InGa3B2P6 (P3m1, No. 156) by PET-OMAD-S (machine-learned potential) -> Hill shear modulus 49.01 GPa, Young's modulus E in the Hill approximation 124.8 GPa, C11 148.5 GPa, C12 59.28 GPa, C13 46.41 GPa, C33 232.6 GPa
GaAl2PAs2 (P3m1, No. 156) by HSE06@PBE -> calculated smallest direct gap 2.203 eV